Calculated properties

tetragonal LiBi (P4/mmm) (+0.8% [100] uniaxial strain) was studied in DFT (PBEsol), where its DOS within ~0.2 eV of E_F equals 0.319 states/eV per atom and its average Fermi velocity equals 13.54 10⁵ m/s.